Simulation summary

OH-terminated amorphous Al2O3 (7.2 OH nm⁻²), reaction [C4H12NSi]* + Mo(C6H6)2 → [C4H12NSi]Mo(C6H6)* + C6H6 at a full inhibitor layer of bis(dimethylamino)dimethylsilane (bound by SiMe2(NMe2)2 + H* → SiC4H12N* + C2H7N; 1.8 per nm²), less one molecule per cell,, simulation cell cross-section 1.11 nm² by optB88-vdW//r²SCAN+rVV10 (remark: not checked against measurements; an unconfirmed saddle; one patch of a glass that a learned potential made; the slab has a lower form) -> surface reaction barrier starting from the adsorbed state 2.93 eV
clean Cu(111), reaction Hf(NO3)4 → HfN4O12* (with its ring open) at a full inhibitor layer of acetylacetone (enol) (bound by Hacac → C5H7O2* + ½ H2; 2.7 per nm²), simulation cell cross-section 1.48 nm² by r²SCAN+rVV10 (remark: the inhibitors move aside, over an unknown barrier) -> qB(reacting O, TS) from Bader charge analysis -0.90 e, qB(reacting N, TS) from Bader charge analysis 0.36 e
reaction Ru(dmpd)* + O* → Ru(CH3C(CH2)CHC(CH2)CH2)* + OH* on Ru(10-15), dmpd: 2,4-dimethylpentadienyl by harmonic transition-state theory on rev-vdW-DF2 (remark: this method missed its lab check on barriers) -> base-10 logarithm of the per-site forward rate constant in s⁻¹ at 200 °C and unit coverages -4.3, base-10 logarithm of the per-site forward rate constant in s⁻¹ at 300 °C and unit coverages -1.3, base-10 logarithm of the per-site forward rate constant in s⁻¹ at 400 °C and unit coverages 0.8, lg(k_rev/s⁻¹) at 300 °C, site-normalised, unit coverages 0.1
homogeneous gas reaction in which WCl6 and BH3 swap ligands to yield WHCl5 and BH2Cl by ωB97X-D3(BJ) -> distance between the newly bonded W and H atoms in the first product 1.65 Å, Mayer bond order of the first product's new tungsten–hydrogen bond 0.87, partial atomic charge (Hirshfeld) on W in product 1 0.53 e
diamond cubic Si, (N(i) + N(Si)) complex, defect charge of 0 by r2SCAN meta-GGA (remark: such values missed their lab check; one k-point can split like atoms by about 0.3 eV; the frozen core may make Si's shifts 10 to 20% too large) -> Si 2p initial-state CLS (binding-energy scale, perfect-crystal reference) of one atom at a distance of 0.7 Å from the defect centre 1.21 eV, Si 2p binding-energy shift from the defect-free crystal in the initial-state approximation (average of 2 atoms 2.6 Å from the defect center) 0.86 eV, Si 2p binding-energy shift from the defect-free crystal in the initial-state approximation (average of 2 atoms 2.9 Å from the defect center) 0.60 eV, Si 2p binding-energy shift from the defect-free crystal in the initial-state approximation (average of 2 atoms 3.0 Å from the defect center) 0.12 eV, Si 2p binding-energy shift from the defect-free crystal in the initial-state approximation (average of 2 atoms 3.7 Å from the defect center) 0.24 eV, Si 2p binding-energy shift from the defect-free crystal in the initial-state approximation (average of 2 atoms 3.8 Å from the defect center) -0.11 eV
amorphous phase of InGaZnO4 (270 K/ps quench), interstitial H (charge 0; as H on metal; nearest metals Zn at 1.8 Å, Zn at 2.0 Å, In at 2.3 Å, Ga at 2.7 Å and Ga at 3.1 Å) by LAK on r²SCAN geometries (remark: not checked against measurements; a learned potential made the glass; this form is never the stable one in HSE06) -> rms EPR linewidth ΔB_rms (whole pattern, In, Ga and H hyperfine structure) 18.0 mT, square root of the second central moment of the full EPR spectrum due to In, Ga and H hyperfine interactions without the nucleus contributing most 12.5 mT, spin participation ratio (as a fraction of a cell of about 170 atoms) 0.043
cyclo[C(CH3)CH2CH2CH2CHCH] adsorbed on Mo(110) by optB88-vdW//rev-vdW-DF2 (remark: the same calculation in rev-vdW-DF2 missed its lab check) -> formation energy with CH4(g) and H2(g) as reference states 4.41 eV
t-Hf0.5Zr0.5O2:Al (P42/nmc) with 6.25% Al on the cation sublattice and 1.56% charge-compensating V_O on the O sublattice, on a (111) polar-phase template at +1% epitaxial strain, in its own energetically favored orientation, one Hf15Zr15Al2O63 quasirandom configuration by DFT-LDA (remark: not checked against measurements; the tetragonal cell is distorted, and is tetragonal only on average) -> ε∞ (mean) 5.23
vapor-phase Ru(OAc) splitting into one ruthenium atom and OAc by PBE0-D3(BJ)//ωB97X-D3(BJ) (remark: not checked against measurements; an atom's spin-orbit lowering may be too small) -> bond dissociation energy at 0 K 3.42 eV
amorphous InGaZnO_x (In/Ga/Zn molar ratio 1/4/1), O atom (bonded to 3 Ga at 1.81 to 1.98 Å), no defects, quench #1 by r²SCAN with semicore states (remark: such values missed their lab check; a learned potential made the glass; the sign means little, as η is near 1) -> ¹⁷O C_Q 4.17 MHz
dissociation of adsorbed CH2CHCH into adsorbed CHCHCH and H on the N/Ti-terminated TiN(100) surface by rev-vdW-DF2 (remark: this method missed its lab check) -> forward activation barrier from the adsorbed reactant 1.29 eV
Si22C22O33H66 supercell representing low-k OSG (SiCOH) with one terminal methyl per Si, reaction Si-O + HBr → Si-Br + H-O of one molecule with one Si-O bond, for the bond with the lowest-energy transition state found by r²SCAN+rVV10 (remark: barely checked against measurements; the glass is a bond-switching model; probably about 0.2 eV too low, to judge by coupled cluster on molecules) -> E_act with respect to the molecule's most favorable state next to the bond 1.26 eV